{"formula": "reactant complex of the gas-phase protolysis MoH2(EtCp)2 + HI → MoH(EtCp)2I + H2", "case": "S = 0", "xc": "ωB97X-D3(BJ)", "interatomic distance for the H-H bond made in the reaction [Å]": 1.62, "H–H Mayer bond order (bond formed in the reaction)": 0.06}